| compound | method | shortest adatom–Ag bond length at the global-minimum site [angstrom] | Δz from the clean surface's topmost atom, at the most stable binding site [angstrom] | Bader charge q in the most favorable site [e] | magnitude of the adatom's Hirshfeld magnetic moment (spin only) at the lowest-energy site [μ_B] |
|---|---|---|---|---|---|
| a single Si adatom on Ag(110) | r2SCAN+rVV10 | 2.54 | 0.99 | 0.13 | 0.00 |